Calculated properties

Compound, Symmetry, Case, Functional, Result, experiment
Mn-Co compound Mn2Co, P-3m1, -, r2SCAN, magnetic moment 0.0 μ_B/atom, -
tantalum(V) oxide, Pmmn, temperature: 300, HSE06, c-axis κl at T = 300 K obtained by solving the BTE at the HSE06 level 18.73 W m-1 K-1, "Ta2O5 (phase not stated): thermal conductivity 0.2 W/(m K) (thin film coating, photothermal displacement)"
MgGeTeO6, P42nm, "temperature: 300, grain: 20", r2SCAN, "LTC in the direction of easiest heat flow at 300 K from the phonon Boltzmann equation at the r2SCAN level 26.16 W m-1 K-1; isotopically pure average lattice thermal conductivity at 300 K (r2SCAN, BTE) 24.34 W m-1 K-1; four-phonon (4ph) share of scattering among the phonons responsible for heat transport at 300 K from the Peierls–Boltzmann equation in r2SCAN 2.4 %; mean free path above which phonons carry half of the heat at 300 K (Boltzmann transport, r²SCAN) 92.5 nm; κph,a (300 K, r2SCAN BTE) 22.21 W m-1 K-1; b-axis lattice thermal conductivity at 300 K from the Boltzmann transport equation with r2SCAN 22.21 W m-1 K-1", -
zinc titanium oxide (Zn2Ti3O8), R32, -, r2SCANh, magnetic moment 0.0 μ_B/atom, -
HgCdI4, P-1, -, r2SCAN, theoretical density 5.66 g cm⁻³; energy relative to competing phases 21 meV/atom; cohesive energy per atom 1.62 eV per atom, -
Al4Si4C7, R-3m, -, r2SCAN, ΔEf -0.2 eV per atom, -
Nb3SI7, C2/m, -, r2SCAN+D4, bulk elastic modulus 16 GPa, -
CuInSiTe4, I-4, -, r2SCAN, ΔEf -0.2 eV per atom, -
magnesium zirconium nitride (MgZr2N3), Immm, -, r2SCAN, theoretical density 5.94 g cm⁻³; energy relative to competing phases 19 meV/atom; cohesive energy per atom 6.30 eV per atom; DOS at EF 0.20 per eV per atom, -
NaAuO2, C2/m, temperature: 300, HSE06, c-axis κl at T = 300 K obtained by solving the BTE at the HSE06 level 3.93 W m-1 K-1, -
(132) Cd2GaAsS2 surface, Pmn21, -, r2SCAN+rVV10, E_surf 0.7 J m-2, -
copper gallium telluride (Cu5GaTe4), I-42m, -, r2SCAN+rVV10, atomic volume 22 Å³ per atom, -
Ca3CdO, Pm-3m, -, PBEsol, bulk elastic modulus 51 GPa, -
ordered MgCuSn0.75Ge0.25, P-43m, -, r2SCAN, modulus of rigidity (G) 40 GPa; Young's modulus 101 GPa, -
BaSrMgMoO6, F-43m, -, r2SCAN, atomic volume 13 Å³ per atom, -
V5MoSi2, P-4m2, -, r2SCAN, theoretical density 6.46 g cm⁻³; energy relative to competing phases 2 meV/atom; cohesive energy per atom 5.30 eV per atom; DOS at EF 1.11 per eV per atom, -